{"formula": "IrTe₆Br₃", "sg": "R-3c, No. 167", "case": "gap: HSE06, wavelength: 589, thickness: 500", "xc": "PBE with spin-orbit coupling, by independent particles and with the shift to HSE06's gap, at long wavelengths", "n(0) (IPA, with SOC)": 3.44, "independent-particle birefringence in the long-wavelength limit including SOC": 0.362}